First-principles data

Crystal, Space group, System, Theory, Remark, Result
AlN, -, C(N)–Ca(Al), HSE06, -, pair binding energy for EF at midgap (positive = bound) -0.40 eV; pair binding energy for EF at the CBM (positive = bound) -0.89 eV; pair binding energy for neutral defects (positive = bound) 1.06 eV
4H-SiC, P6_3mc, As(Si)–Ti(Si), HSE06, -, pair binding energy for (As(Si)–Ti(Si))[+1] from As(Si)[+1] + Ti(Si)[0] (positive = bound) -0.03 eV; pair binding energy for (As(Si)–Ti(Si))[0] from As(Si)[+1] + Ti(Si)[-1] (positive = bound) 0.50 eV
h-BN, -, C(B)–Mg(B), HSE06, -, pair binding energy for EF at the VBM (positive = bound) 0.03 eV; pair binding energy for EF at midgap (positive = bound) 1.82 eV; pair binding energy for neutral defects (positive = bound) 3.60 eV
monoclinic Ga2O3, -, Al(Ga)–V(O), HSE06, -, pair binding energy for (Al(Ga)–V(O))[0] from Al(Ga)[0] + V(O)[0] (positive = bound) -0.13 eV
AlAs, -, Te(As)–Te(As), HSE06, -, pair binding energy for (Te(As)–Te(As))[+2] from Te(As)[+1] + Te(As)[+1] (positive = bound) -0.36 eV
α-quartz SiO2, P3_221, Al(Si)–K(i), PBE0, the host may rearrange around Al_Si–K_i(-2); some electrons of Al_Si–K_i(-2) may be the host's own; the host may rearrange around K_i(-1), pair binding energy for (Al(Si)–K(i))[-2] from Al(Si)[-1] + K(i)[-1] (positive = bound) 0.01 eV
GaN, -, As(N)–Ca(Ga), HSE06, As_N–Ca_Ga can rearrange into a lower defect, pair binding energy for (As(N)–Ca(Ga))[+3] from As(N)[+1] + Ca(Ga)[+1] + h⁺ (positive = bound) 1.59 eV; pair binding energy for (As(N)–Ca(Ga))[+2] from As(N)[+1] + Ca(Ga)[+1] (positive = bound) 1.19 eV; pair binding energy for (As(N)–Ca(Ga))[+1] from As(N)[+1] + Ca(Ga)[0] (positive = bound) 0.69 eV; pair binding energy for (As(N)–Ca(Ga))[0] from As(N)[0] + Ca(Ga)[0] (positive = bound) 0.39 eV; pair binding energy for (As(N)–Ca(Ga))[-1] from As(N)[0] + Ca(Ga)[-1] (positive = bound) -0.41 eV
cuprite (Cu2O), -, N(O)–H(i), HSE06, -, pair binding energy for EF at the VBM (positive = bound) 1.23 eV; pair binding energy for EF at midgap (positive = bound) 1.57 eV; pair binding energy for neutral defects (positive = bound) 1.97 eV